According to r2SCAN+rVV10, a surface Ti atom (bonded to 8 Si, and to Cl of the adsorbate; level with the adsorbate-free surface's top heavy atom; one of 3 alike) beside reacted SiHCl3 (split into Cl2HSi (on Si and Ti) and Cl (on Ti)) on pristine C54 TiSi2(001) (areal coverage of 0.64 per square nanometer) (remark: the thin slab distorts; the surface is metastable, as it has a lower form; other products may be lower) has a Ti-Si bond length (min) of 2.56 Å, a longest Ti–Si bond length of 2.94 Å and a d(Ti–Cl_ads) of 2.63 Å.